Computed values

At the PBEsol on HSE06 geometries level, a complex of tantalum incorporated on the hafnium sublattice and zirconium incorporated on the hafnium sublattice in HfO2 (Pca21, #29) (charge 0, spin 1/2, about C1 symmetry, nucleus: Ta with 7 O at 2.02 to 2.26 Å, part of the defect and with the most spin) (remark: transition-metal guests' couplings missed their lab check; the electron may be partly the host's own; the orbital term is left out, and may be large; the isotropic part lacks core polarization) shows a dipolar hyperfine coupling constant of ¹⁸¹Ta (T in A∥ = a_iso + 2T) of -66.6 MHz.

According to DFT (r2SCAN), Pd on C's site in C (Fd-3m) (net spin 3 μB at charge -1 and 2 μB at charge -2) (remark: one charge would lose its carrier to a band; the carrier changes its orbital on the way; such barriers missed their lab check, and real ones can be far lower) has a height of the crossing point above the initial-state minimum in the configuration coordinate diagram, electron capture at q = -1 of 0.25 eV and an activation barrier for capture of an electron at charge -1, Marcus model of 0.26 eV.

At the RPBE//rev-vdW-DF2 level, the reaction MoO2Cl2(g) + 4 NH3(g) → MoN(s) + 3 H2(g) + 3/2 N2(g) + 2 HCl(g) + 2 H2O(g) (remark: this method missed its lab check, putting depositions too far uphill) shows a reaction energy (electronic) of 3.52 eV, a reaction free energy ΔG(T = 200 °C, pi = 1 bar for each gas) of 0.76 eV, a reaction free energy ΔG(T = 300 °C, pi = 1 bar for each gas) of 0.37 eV and a reaction free energy ΔG(T = 400 °C, pi = 1 bar for each gas) of -0.04 eV.

According to CCSD(T)//ωB97X-D3(BJ), F atom loss on electron ionization of gas-phase SF5Br (giving the loosely bound complex SF4Br⁺ and 2e⁻) (remark: not checked against measurements) has a 0 K thermochemical threshold energy of 12.78 eV.

At the r2SCAN+rVV10 level, one V atom on a free-standing trigonal-prismatic (1H) WSe2 monolayer with two adjacent Se top-bottom pairs missing (adsorbed state, relaxed) shows a q_Bader(V) of 0.75 e, a site-projected moment of V (Hirshfeld scheme) of 0.60 Bohr magnetons, a total spin moment of the cell of 1 Bohr magnetons, a nearest-neighbour V–W distance of 2.45 Å and a nearest-neighbour V–Se distance of 2.56 Å.

According to optB88-vdW//rev-vdW-DF2, the reaction Ir(cod)(Cp)* → Ir(cod)* + (Cp)* on Ir(211) precovered with 5.5 H per nm² (1.82 nm² cell, cod: 1,5-cyclooctadiene) (remark: the same calculation in rev-vdW-DF2 missed its lab check on clean surfaces' barriers; a lower path may have been missed) has an ETS relative to the gas-phase reactant of -2.68 eV.

At the HSE06 on r2SCAN geometries level, fluorine-doped Ga2O3 in the α (R-3c) phase (F on 2.08% of O sites, 1.3×10²¹ F atoms per cm³) (without spin-orbit coupling, periodic arrangement of neutral dopant atoms, undoped bulk r2SCAN cell dimensions) (remark: not checked against measurements) shows a Fermi level position above the CBM of 1.322 eV.

At the RPBE on rescaled r2SCAN geometries level, brittle cleavage parallel to the (100) crystallographic plane of TaN (Fm-3m, #225) (interlayer spacing 2.20 Å at the cut, mixed Ta/N termination on both faces) (remark: not checked against measurements; may be of another magnetic state; in r2SCAN the structure is unstable, or nearly so, even before it's strained; the slab has begun to turn into another phase) shows an unrelaxed work of separation (both surfaces combined) of 2.93 J/m².

At the r2SCAN with HSE06 band edges level, a titanium interstitial defect in ordered Ga0.75Al0.25P (P-43m, #215) (chemically ordered alloy, growth conditions giving the lowest formation energy, Δμ(Ti) = -1.6 eV with respect to elemental Ti) (remark: a lower state may be missing; not checked against measurements) shows a formation energy in the +2 charge state with the Fermi level at the valence band maximum of 1.39 eV, a formation energy in the +1 charge state with the Fermi level at the valence band maximum of 2.07 eV, a formation energy in the 0 charge state with the Fermi level at the valence band maximum of 4.04 eV, a formation energy in the -1 charge state with the Fermi level at the valence band maximum of 6.33 eV and a formation energy for EF in the middle of the band gap of 3.21 eV.

According to hybrid DFT (HSE06), a Ga-site vacancy close to the SiO2/GaN(1-100) interface (GaN side of interface 2, depth 4.3 Å, 4 N first neighbours) (remark: one site in one model; one charge is only metastable; the defect moves or rebonds away from this site; not converged with the cell's size; this method missed its lab check) has an ET,vert(+4→+3) − EV(GaN) of 0.68 eV, a relaxation energy after the vertical transition from charge +4 to +3 of 0.71 eV, an ET,vert(+3→+4) − EV(GaN) of -0.62 eV, a relaxation energy after the vertical transition from charge +3 to +4 of 0.59 eV and a ΔQ (+4/+3) of 2.4 amu^½ Å.

At the harmonic transition-state theory on r2SCAN+rVV10//rev-vdW-DF2 level, SiHCl3* → SiCl3* + H* on Si-terminated C54-TiSi2(111) with 8.8 Br/nm² preadsorbed (in-plane cell area 1.36 nm²) (remark: the same calculation in rev-vdW-DF2 missed its lab check on clean surfaces' barriers; the surface itself rearranges; the layer has a lower arrangement that the search missed; the search may have missed a lower arrangement of the layer; may include a further rebuilding of the surface; the layer is metastable; may be too fast, as any rise to the separated fragments isn't counted) shows a lg(k_fwd/s⁻¹) at 200 °C of -5.8, a lg(k_fwd/s⁻¹) at 300 °C of -2.5 and a lg(k_fwd/s⁻¹) at 400 °C of -0.1.

At the DFT (PBEsol) level, the band of the antisymmetric deformation of CH3 bonded to C (the higher in wavenumber of 2 such; 2 modes per cell) at the reacting site after the step ZnEt2 → ZnEt* + Et* on bare Mo(110) (1.1 nm² cell) (remark: such values missed their lab check in r2SCAN+rVV10; the product may have lower forms) shows an intensity-weighted average harmonic wavenumber of 1416 cm-1.

According to PBEsol ΔSCF on r2SCAN+rVV10 geometries, a C atom (in C5H8O2; bonded to O and 2 C, and to C of the surface) of reacted acetylacetone (enol) (turned into C6H11O2 (with CH3 from the slab, on Si)) on amorphous SiO2 slab with 2.1 –OSiMe3/nm² and 2.1 OH/nm² on its surface (surface coverage 0.69 nm⁻²) (remark: not checked against measurements; one small patch, and a learned potential made the glass; the surface is metastable, as it has a lower form; other products may be lower) has a C 1s binding energy shift vs. gas-phase acetylacetone (reference C bonded to O and 2 C, bond lengths to non-H atoms 1.25, 1.43 and 1.50 Å) of -1.35 eV.

At the r2SCAN with HSE06 band edges level, iridium incorporated on the indium sublattice in ordered In0.25Al0.75As (P-43m, #215) (ordered alloy, under the most favorable growth conditions for the defect, Δμ_Ir = -1.11 eV and Δμ_In = -0.49 eV relative to the elemental phases) (remark: not checked against measurements) shows a formation energy for EF in the middle of the band gap of 3.22 eV.

At the LAK on r2SCAN geometries level, GaAs (F-43m) with Hg on 6.25% of the Ga sites (1.4×10²¹ cm⁻³) (periodic array of neutral dopants, at the undoped r2SCAN lattice, no spin-orbit coupling) (remark: not checked against measurements) shows an E_VBM − EF (pristine host, rigid bands, equal hole concentration) of 0.342 eV and a rigid-band DOS at EF of the host at the same p-type carrier concentration of 6.5e+21 per eV per cm³.

At the HSE06-D3(BJ)//r2SCAN+rVV10 level, the etch step (*Si)(*SiH)2Si• + CF4(g) → (*Si)(*SiH)2SiF + CF3(g) (the dangling bond taking F from CF4) on Si(110) surface with each topmost Si atom bonded to one H atom (simulation cell of 1.25 nm²) (remark: its k-points omit Γ, so the gap may be too wide) shows a lowest unoccupied orbital energy ε_LUMO of the slab relative to E_vac (post-step, any volatile product removed) of -3.18 eV.

According to HSE06 on r2SCAN geometries, an In atom (bonded to 5 O; 3.92 Å from the defect) at interstitial H (charge -1; as a hydroxyl; nearest metals Zn at 2.5 Å, Zn at 2.6 Å, Ga at 2.7 Å, In at 2.9 Å and Zn at 3.0 Å) in a-InGaZnO (In:Ga:Zn = 1:1:2) (remark: such values missed their lab check, which had only other elements; a learned potential made the glass; metals trap two of the electrons, and in HSE06 such forms are almost never as stable as charge +1; includes a lasting rearrangement of the glass; the sign means little, as η is near 1) has a ¹¹⁵In C_Q of -310 MHz.

According to r2SCAN+rVV10, the reaction Na-O + H2 → Na-H + H-O of one molecule with one Na-O bond in a-Na2Si2O5 (at one 2.34 Å bond picked for a low transition state and for a low product, with the attacked Na bonded to 4 O, and the leaving O to 1 Si and 3 Na at angles of 101°, 104° and 135° to the bond) (remark: a learned potential made the glass; other bonds change too; the attacked bond doesn't fully break) has a zero-point energy (ZPE) contribution to the transition state energy, referenced to the isolated molecule and the empty glass of 0.15 eV and a ΔZPE of reaction (vs. free molecule + bare glass) of 0.18 eV.

At the ωB97M-V//ωB97X-D3(BJ) level, the gas-phase protolysis Si(CH3)(N(CH3)2)(NH2)2 + NH3 → Si(N(CH3)2)(NH2)3 + CH4 shows a H(products) − H(reactants) at 298 K of -70.2 kJ/mol, a Gibbs free energy of the products relative to the reactants at 100 °C and 1 bar of -62.9 kJ/mol, a Gibbs free energy of the products relative to the reactants at 200 °C and 1 bar of -60.9 kJ/mol, a Gibbs free energy of the products relative to the reactants at 300 °C and 1 bar of -58.9 kJ/mol and a Gibbs free energy of the products relative to the reactants at 400 °C and 1 bar of -56.9 kJ/mol.

At the r2SCAN + T-matrix level, Si on O's site in β-Ga2O3 (C2/m) (threefold (two tetrahedral Ga neighbors) O site, neutral, Si relaxed off the site) (remark: not checked against measurements) shows a lowest phonon scattering resonance frequency (sharp or broad) from phase-shift analysis of 2.9 THz.

According to r2SCAN+rVV10, XeF2 adsorbed on bare MgO(100) (coverage 0.71 per nm², reacted: split into Xe (unbound) and 2 × F (on Mg), 2 Xe-F bonds opened) (remark: not checked against measurements; other products may be lower) has a reactive adsorption energy from the gas (negative if exothermic) of -1.22 eV.

At the ωB97M-V/SMD//B3LYP-D4 level, the fifth transition state in the aqueous cleavage of the Si-N bond of SiF2-NH in the ring SiF2NH(SiH2NH)3 (a cluster model of silicon nitride) by HF (3 further explicit waters, etchant at 1 mol/L, associative path; at this point: Si-N breaks) shows a Wiberg index of the scissile Si–N bond to the leaving group of 0.04, an intrinsic atomic orbital partial charge on the central silicon atom of 1.99 e and a q_IAO(leaving N) of -1.03 e.

According to harmonic transition-state theory on rev-vdW-DF2, BH2OC(CH3)(CHC(CH3)(O))(ads) → BHOC(CH3)(CHC(CH3)(O))(ads) + H(ads) on Ru(10-15) (remark: this method missed its lab check on barriers; a lower, chelated state may have been missed) has a lg(k_fwd/s⁻¹) at 200 °C of 12.9, a lg(k_fwd/s⁻¹) at 300 °C of 13.0 and a lg(k_fwd/s⁻¹) at 400 °C of 13.1.

At the optB88-vdW//rev-vdW-DF2 level, Rh(hfac)(CO)2 adsorbed on Rh(211) precovered with 5.6 O per nm² (1.78 nm² cell, hfac: hexafluoroacetylacetonate) (remark: the same calculation in rev-vdW-DF2 missed its lab check on clean surfaces) shows a ΔE_ads (negative for stable adsorption) of -2.19 eV.